Within BEEF-vdW, Si substituting for In (site 2 of 5) in In5GaSe6 [P3m1] (1 in 20) is found to have a calculated gap between the highest occupied and lowest unoccupied levels of 0.000 eV.

Within DD-RSH-CAM, P_{Se} in rhombohedral La2Se3 (lanthanum selenide) [R-3c] (dopant: P, 16.7%) is found to have a calculated gap between the highest occupied and lowest unoccupied levels of 1.409 eV, a total magnetization of the cell of 1 Bohr magnetons and a largest local spin magnetic moment μ_spin of 0.332 Bohr magnetons.

Within WC, Ru_{In} (next to 4 P) in orthorhombic In4NP3 [Amm2] (1 out of 16) is found to have a calculated gap between the highest occupied and lowest unoccupied levels of 0.000 eV.

Within HSE06, N_{O} (site 3 of 3) in triclinic CuTiO3 (copper titanium oxide) [P-1] (1 out of 18) is found to have a calculated gap between the highest occupied and lowest unoccupied levels of 1.725 eV, a total magnetization of the cell of 1 Bohr magnetons and a largest local spin magnetic moment μ_spin of 0.755 Bohr magnetons.